DFT results

| formula | system | experiment | functional | net spin moment [μB per atom] |
|---|---|---|---|---|
| FeB-type MnB | spins ferromagnetic | MnB (Pnma): saturation moment per atom 0.96 μB (extrapolated to 0 K) | PBEsol | 0.92 |